DFT results

We ran r2SCAN meta-GGA on the (20-21) surface of TmRh6Si4 (P-6m2) and found that its surface energy per unit area is 1.96 J/m2.
When the (0001) surface of Ti2PTe2 (R-3m) is calculated with r2SCAN+rVV10, the surface energy per unit area is 0.19 J/m2.
We ran r2SCAN meta-GGA on the (011) facet of orthorhombic BaMn₂O₄ (Pbcn, No. 60) and found that its surface energy per unit area is 0.56 J/m2.
We ran r2SCAN+rVV10 on the (102) facet of monoclinic Bi₅Na₄Sn₂ (P2/m, No. 10) (remark: perhaps lowered by a distortion) and found that its surface energy per unit area is 0.32 J/m2.
We ran r2SCAN+rVV10 on the (103) surface of Cd2SnSe4 (I-4) (remark: may be polar) and found that its surface energy per unit area is 0.63 J/m2.
We ran r2SCAN meta-GGA on the (011̄2) facet of trigonal ditantalum nitride (P3̄m1, No. 164) and found that its surface energy per unit area is 2.38 J/m2.
When the (101) facet of tetragonal silver gallium sulfide is calculated with r2SCAN meta-GGA, the surface energy per unit area is 0.47 J/m2.
When the (111) facet of cubic thallium iodide is calculated with r2SCAN meta-GGA, the surface energy per unit area is 0.15 J/m2.
When the (211) facet of cubic BHfRh₃ (Pm3̄m, No. 221) is calculated with r2SCAN meta-GGA, the surface energy per unit area is 2.41 J/m2.
We ran r2SCAN meta-GGA on the (001) surface of Pd4Cu3 (C2/m) and found that its surface energy per unit area is 1.84 J/m2.
When the (112) facet of tetragonal CdIn₃Li₄ (P4̄m2, No. 115) is calculated with r2SCAN+rVV10, the surface energy per unit area is 0.85 J/m2.
We ran r2SCAN meta-GGA on the (100) surface of CeV2O5 (Pbam) and found that its surface energy per unit area is 1.31 J/m2.
We ran r2SCAN meta-GGA on the (101̄4) facet of rhombohedral F₇NaY₂ (R3̄m, No. 166) and found that its surface energy per unit area is 0.54 J/m2.
We ran r2SCAN meta-GGA on the (310) facet of cubic Sc₄Te₃ (I4̄3d, No. 220) and found that its surface energy per unit area is 0.76 J/m2.
We ran r2SCAN meta-GGA on the (21-31) surface of Mn6Si2B (P-62m) and found that its surface energy per unit area is 2.06 J/m2.
We ran r2SCAN+U on the (10-12) surface of Ca2VO3 (P-3m1) and found that its surface energy per unit area is 0.92 J/m2.